Computed values

Crystal & Symmetry & Functional & Heat of formation [eV per atom] \\
\hline
Hf2Cu & P4/mmm & MACE-MPA-0 (machine-learned potential) & -0.09 \\
Na3VS2Se2 & Fmm2 & DFT (PBEsol) & -0.96 \\
RbMgBi & P4/nmm & r2SCAN meta-GGA & -0.62 \\
SrGe2 & R-3m & SCAN & -0.52 \\